Simulation summary

Task: estimate the rev-vdW-DF2 result for OH on Al/Rh-terminated RhAl(110) with 6.9 preadsorbed Al(CH3) per nm² (1.01 nm² of surface per periodic cell) (remark: this method missed its lab check on clean surfaces; the surface itself rearranges; the layer rearranges into a higher form than its reference, and a lower one may exist; an adsorbed state may be short-lived).
Answer: ΔEf [H2O(g)/H2(g) reference] -0.03 eV and weakening of adsorption relative to the clean surface (positive if weaker) 0.65 eV

Q: What does rev-vdW-DF2 give for SiH3Cl/NbSi2(10-12) (Si termination, CH3 precoverage 7.8 nm⁻²) (1.53 nm² of surface per periodic cell) (remark: this method missed its lab check on clean surfaces; the surface itself rearranges; the layer rearranges into a higher form than its reference, and a lower one may exist; may include a further rebuilding of the surface)?
A: The chemisorption or physisorption energy (negative if bound) is -0.33 eV.

Task: estimate the HSE result for interstitial Li in Zn4SeS3 (P-43m) (an ordered alloy) (remark: a lower state may be missing; this method missed its lab check).
Answer: highest stable charge state 1 e and q_min (lowest stable charge state) 0.00 e

Q: What does rev-vdW-DF2 give for an ordered monolayer of the phosphonic acid C6H7O3P (R-PO(OH)2 → RPO3H* + ½ H2, R = phenyl) on adsorbate-free Ta(110) surface (coverage 3.72 molecules nm⁻², 2 per surface cell) (remark: this kind of calculation missed its lab check; a ring has leant over, and binds through its carbons)?
A: The monolayer height, measured from the uncoated surface's highest atom to the molecules' highest atom with H omitted is 5.3 Å.

Q: What does rev-vdW-DF2 give for the surface step SiI* + H* → HI* + Si* over Co/Si-terminated CoSi2(110) (remark: not checked against measurements)?
A: The reaction energy relative to isolated adsorbed species, without coadsorbate interactions is 1.31 eV.

Task: estimate the PBEsol ΔSCF on r2SCAN+rVV10 geometries result for a C atom (in C5CrO5; bonded to O and Cr; C-O 1.15 Å, C-Cr 1.89 Å; one of 4 alike) of the adsorbed product of the step Cr(CO)6 → Cr(CO)5* + CO on (101)-oriented α-cristobalite SiO2 with a single-silanol surface concentration of 4.9 × 10¹⁴ cm⁻² (0.61 nm⁻² coverage) (remark: not checked against measurements; the product may have lower forms; less sure, as electrons probably drifted into a level that the hole pulls down).
Answer: C 1s core-level shift with respect to the C atom bound to O and Cr in gaseous Cr(CO)6 -1.22 eV

Task: estimate the TASK result for a near-interfacial V_Si center in an Al2O3-on-Si(001) stack (3.0 Å into the Si from interface 2, the lower (001) face of Si against Al2O3, at a site bonded to 4 Si) (remark: one site in one model; includes a wider rearrangement of the stack; a broken-symmetry spin state; the same calculation in HSE06 missed its lab check).
Answer: U_eff = E(q+1) + E(q−1) − 2E(q) at q = -1 0.25 eV

Q: What does harmonic transition-state theory on optB88-vdW//rev-vdW-DF2 give for the dissociation step *RhCl(PF3)2 → *RhCl(PF3) + *PF3 on B/Rh(211) with 11.2 B atoms per nm² already on the surface (1.78 nm² of surface per periodic cell) (remark: the same calculation in rev-vdW-DF2 missed its lab check on clean surfaces' barriers; the surface itself rearranges; a bond is so stretched that an adsorbate may be little more than its pieces; it may split as it lands; may be too fast, as any rise to the separated fragments isn't counted)?
A: The log10 of the rate constant of the forward reaction in s⁻¹ at 200 °C is 11.3, the log10 of the rate constant of the forward reaction in s⁻¹ at 300 °C is 11.5 and the log10 of the rate constant of the forward reaction in s⁻¹ at 400 °C is 11.6.

Task: estimate the HSE result for the As–H complex (As_Ge–H_i) in rutile GeO2 (charge +1, spin 1/2, about C1 symmetry, nucleus: O with 2 Ge at 1.86 to 1.93 Å and 1 As at 1.91 Å, 1.91 Å from the atom with the most spin) (remark: this charge is never the stable one).
Answer: ¹⁷O principal hyperfine coupling constant (smallest in magnitude) -79.6 MHz, intermediate-magnitude principal value of the ¹⁷O hyperfine tensor -80.0 MHz, principal component of A(¹⁷O) with the largest absolute value -134 MHz and core correction A1c to the ¹⁷O Fermi-contact hyperfine coupling 13.6 MHz

Task: estimate the HSE result for one H atom captured by and sitting in an O vacancy of amorphous InGaZnO4 (mean over 3 sites with 1 In + 2 Ga + 1 Zn around the site) (remark: a learned potential made the glass; not checked against measurements; the RPA puts such levels lower in energy; some of its traps are shallow in r2SCAN, and may ionise in a larger cell; leaves out sites that trap nothing; at some sites another trap is over 1 eV lower).
Answer: transition level (+/−) below Ec -0.85 eV and thermodynamic transition level ε(+1/-1) measured downwards from the CBM, after any downhill hop in each charge state -0.89 eV

Q: What does r2SCAN with a full core hole give for an O atom (neighbours Ga at 1.82 Å (which has 4 O), Zn at 1.91 Å (4 O), Ga at 1.92 Å (5 O)) in Ga-Zn-O in the amorphous phase (Ga:Zn at. ratio 5:1) (quenched, defect-free, sample ID 4, 1 eV broadening applied, energy calibrant: measured ZnO peak) (remark: not checked against measurements; a learned potential made the glass)?
A: The absolute height of the 1st of 5 peaks in the oxygen K-edge absorption spectrum is 1.05 Mb, the σ_peak (O K-edge, 2nd of 5 peaks) is 0.86 Mb, the O K-edge XANES intensity at the top of peak 3 of 5 (as a cross section) is 0.87 Mb, the O K-edge NEXAFS peak height (absolute cross section, 4th of 5 peaks) is 0.65 Mb and the O K-edge NEXAFS peak height (absolute cross section, 5th of 5 peaks) is 0.44 Mb.

Task: estimate the harmonic transition-state theory on RPBE//rev-vdW-DF2 result for Al(N(CH3)2)2F* → Al(N(CH3)2)2* + F* on the Al-terminated D0₂₃ ZrAl3(110) surface.
Answer: log10 of the rate constant of the forward reaction in s⁻¹ at 200 °C 8.1, log10 of the rate constant of the forward reaction in s⁻¹ at 300 °C 9.0, log10 of the rate constant of the forward reaction in s⁻¹ at 400 °C 9.6, log10 of the reverse reaction rate per site in s⁻¹ at unit coverages and 300 °C 10.2 and log10 of the reaction probability per incident gas molecule at 300 °C 0.0

Q: What does HSE give for Au migration by the interstitial mechanism in θ-Al2O3 (C2/m) (path: the lowest for long-range travel along one line, charge +1) (remark: not checked against measurements)?
A: The activation energy for migration is 0.37 eV.

Q: What does B3LYP-D4/C-PCM give for the aqueous cleavage of the Ti-O bond of Ti(OH)3-OTi(OH)3 (a cluster model of TiO2) by acid hydrolysis with H3O⁺ (2 further explicit waters, etchant at 1 mol/L, hydrolysis) (remark: this method missed its lab check; the metal has fewer neighbors than in many solids, so may react far more easily than its film; the metal may hold too few waters; ωB97M-V's barriers on metals are below measured ones; forms with a further bridge, which can be much lower, were left out)?
A: The Gibbs free energy increase at 25 °C between the two points that define the ωB97M-V barrier is 41.9 kJ/mol.

Q: What does r2SCAN on r2SCAN+rVV10 geometries give for a surface Zr atom (bonded to 6 O; 1.3 Å below the adsorbate-free surface's top heavy atom) beside the adsorbed product of the step O-H* + GaMe3 → O-GaMe2* + CH4 on hydroxylated monoclinic ZrO2(-111), with 4.5 bridging OH per nm² (coverage 0.75 per nm²) (remark: the product may have lower forms)?
A: The Bader charge on Zr in the ground state is 2.64 e and the Bader charge of Zr with the core hole (hole charge included) is 2.68 e.

Q: What does LAK on r2SCAN geometries give for Si-doped cubic BN (F-43m) with 1.56% of the N sites substituted (1.3×10²¹ cm⁻³) (without spin-orbit coupling, r2SCAN cell size and shape kept as before doping, periodically spaced neutral dopants, local point group 3m) (remark: not checked against measurements; another form is close in energy, and other methods may prefer it)?
A: The doping-induced valence band edge shift (aligned at the host cores) is -0.180 eV, the valence-band-edge spectral weight after doping is 82 %, the Si-projected weight of the valence-band edge is 1.2 %, the difference in valence band edge energy between spin channels (minority minus majority) is 0.027 eV, the doping-induced conduction band edge shift (aligned at the host cores) is -0.014 eV and the conduction-band-edge spectral weight after doping is 98 %.

Task: estimate the r²SCAN result for CuSbP2Se6 monolayer, CuInP2S6 structure type (antipolar configuration, cell rows with alternating polarization, in-plane lattice fixed to the polar form) (remark: not checked against measurements).
Answer: energy difference ΔE vs. the polar structure 0.4 meV per 10-atom cell

Q: What does HSE give for carbon on the oxygen site with added hydrogen near the interface of a-Al2O3 on a-InGaZnO4 (1.2 Å deep in a-InGaZnO4, measured from interface 1) (remark: one site in one model; includes a wider rearrangement of the stack; its depth differs with its charge; not checked against measurements)?
A: The detachment energy of hydrogen as a free atom, with the charge state staying at 0 is 1.65 eV.

Q: What does r²SCAN give for an O atom (bonded to 3 Ga; 3.60 Å from the defect) at an O vacancy holding one H (charge +1; as H on metal; the missing O was bonded to 1 In and 2 Ga; nearest metals Ga at 1.7 Å, Ga at 1.8 Å, In at 2.6 Å, Ga at 3.3 Å and In at 3.7 Å) in In-Ga-O in the amorphous phase (In:Ga at. ratio 1:5) (remark: such values missed their lab check; a learned potential made the glass)?
A: The nuclear quadrupole coupling constant C_Q of ¹⁷O is 5.51 MHz and the asymmetry parameter of the nuclear quadrupole interaction is 0.59.

Task: estimate the rev-vdW-DF2 result for monolayer GaSe-type AlTe on a polar monolayer of α-In2Se3-type In2S3 (1×1 on 1×1 cells, the polar layer strained to fit, as the polar layer's dipole switches from away from GaSe-type AlTe to toward it) (remark: not checked against measurements; rough, as the gap is nearly or fully closed).
Answer: change in electrostatic potential difference (top vacuum minus bottom vacuum) 2.064 V and change in the mean electrostatic potential at GaSe-type AlTe's atoms relative to the polar layer's 0.847 V

Task: estimate the r²SCAN result for an O atom (bonded to 1 Ga and 3 Zn; 3.75 Å from the defect) at interstitial H (charge -1; as a hydroxyl; nearest metals Zn at 2.4 Å, Zn at 2.4 Å, Zn at 2.7 Å, Zn at 2.9 Å and Ga at 3.3 Å) in Ga-Zn-O in the amorphous phase (Ga:Zn at. ratio 1:2) (remark: not checked against measurements; a learned potential made the glass; metals trap two of the electrons, and in HSE06 such forms are almost never as stable as charge +1; includes a lasting rearrangement of the glass; without the cell's charged background, about 0.2 eV higher per unit of positive charge; with the core hole its sign may differ).
Answer: initial-state O 1s core-level shift (CLS) from the mean O binding energy in the defect-free film 0.09 eV and initial-state O 1s core-level binding energy shift relative to the same atom in the defect-free structure -0.50 eV

Q: What does HSE give for regular Si-O bond near the a-HfO2/a-SiO2 interface (1.3 Å into the amorphous SiO2 from interface 1, total charge 0, reaction: among the atoms of Si-O + HCl, a step that breaks Cl-H and forms O-H and Si-Cl) (remark: one path at one site in one model; a more direct path may be much lower; more than one step, with one saddle converged; not checked against measurements)?
A: The saddle-point energy relative to the neutral site and HCl at infinite separation is 3.41 eV.

Q: What does HSE give for an adatom of Al on free-standing monolayer GaTe (remark: depends on the cell's size; the same atoms are lower as another defect; such values missed their lab check)?
A: The acceptor level (0/−) above Ev is 2.28 eV, the acceptor level (0/−) below Ec is -0.11 eV and the vacuum-aligned ε(0/-1) is -3.45 eV.

Q: What does PBEsol on HSE06 geometries give for Cr on the Hf site (CrHf) in ordered Hf0.5Zr0.5O2 (Pc, #7) (polar orthorhombic phase, Hf and Zr in alternate (001) planes, charge -2, spin 2, about C1 symmetry, nucleus: Hf with 7 O at 2.04 to 2.29 Å, 3.69 Å from the atom with the most spin) (remark: hardly checked against measurements for such a metal; the isotropic part lacks core polarization)?
A: The ¹⁷⁷Hf isotropic hyperfine parameter a_iso is 0.99 MHz and the axial part (A∥ − A_iso)/2 of the ¹⁷⁷Hf hyperfine tensor is 0.08 MHz.

Q: What does r2SCAN+rVV10 give for a free-standing (-111) film of 6 cation layers cut from monoclinic (P21/c) ZrO2 (bare, doped with 2 Lu for Zr and 1 O vacancy per 44 Å² cell, dopants in the outermost cation layer) (remark: not checked against measurements)?
A: The Lu doping energy relative to bixbyite Lu2O3 as reactant and monoclinic ZrO2 as product is -0.062 eV per Lu and the ΔE_vac(doped) − ΔE_vac(undoped) with ΔE_vac taken as dopant-side face minus far face is -0.78 eV.

Q: What does r²SCAN give for Bi at the Σ13 (431)[-111] symmetric tilt grain boundary in bcc Mo (substituting for Mo 1.7 Å from the boundary plane, one solute atom per 1.01 nm²) (remark: this method missed its lab check)?
A: The segregation energy from substitutional solution in bulk molybdenum (negative when the solute is bound) is -0.61 eV.

Task: estimate the binary-encounter-Bethe (BEB) theory on G0W0 levels//ωB97X-D3(BJ) result for gaseous AlCl2(OMe) (name: dichloro(methoxo)aluminium) (remark: this method missed its lab check).
Answer: maximum of the total ionization cross section σ_ion(E) for electron collisions 13.7 Å²

Q: What does r2SCAN-D4/SMD//B3LYP-D4 with no outer waters give for the solution equilibrium [Bi(C2H8NO)(OH)(H2O)5]^3+ + C2H7NO <=> [Bi(C2H6NO)(C2H8NO)(H2O)4]^3+ + 2 H2O with water as the solvent (ligand, in any protonation state: ethanolamine) (remark: the same calculation in ωB97M-V/SMD missed its lab check; the method's mean absolute error on like measurements is 10.1 log units)?
A: The log10 of the stability constant at 25 °C is 9.0.

Q: What does r2SCAN on HSE06 geometries give for Be on Ga's site next to Fe on Ga's site in beta-Ga2O3 (C2/m) (charge -1, spin 5/2, on the Ga site with 4 O at a mean 1.84 Å and the Ga site with 6 O at a mean 2.00 Å, about C1 symmetry, nucleus: O with 3 Ga at 1.87 to 2.08 Å and 1 Fe at 2.13 Å, 2.13 Å from the atom with the most spin)?
A: The electric quadrupole interaction constant eQV_zz/h of O-17 is -2.91 MHz and the Voronoi spin population of the atom is 0.075 electrons.

Task: estimate the r2SCAN+rVV10 result for iPrOH adsorbed on bare GaN(10-10) (molecular adsorbate, areal density 1.01 nm⁻²) (remark: at best metastable, as a reacted form is lower in r2SCAN+rVV10).
Answer: shortest bond from adsorbate O to surface Ga 1.99 Å, shortest O-H···N hydrogen bond length, from adsorbate H to acceptor N 1.53 Å, largest O-H bond length change, adsorbed minus free molecule 0.114 Å and largest C-O bond length change, adsorbed minus free molecule 0.023 Å

Q: What does rev-vdW-DF2 give for splitting of chemisorbed SiFI3 into adsorbed SiI3 and a fluorine adatom on Si-terminated Mo5Si3(110) (remark: not checked against measurements)?
A: The reaction energy relative to isolated adsorbed species, without coadsorbate interactions is -1.17 eV.

Q: What does ωB97M-V/SMD//B3LYP-D4 give for OH⁻-induced splitting of Sc(OH)F(H2O)-OSc(OH)2(H2O) (Sc2O3 model cluster) at its Sc–O bond under aqueous conditions (3 more waters included explicitly, 1 mol dm⁻³ etchant, proceeds by hydrolysis) (remark: this method missed its lab check; the metal has fewer neighbors than in many solids, so may react far more easily than its film; the metal may hold too few waters; ωB97M-V's barriers on metals are below measured ones; forms with a further bridge, which can be much lower, were left out)?
A: The Δ‡G at 25 °C (greatest increase from the reactants or any preceding local minimum) is 33.5 kJ/mol and the log10 of the Eyring rate constant per bond (s⁻¹) at 25 °C and 1 M etchant is 6.9.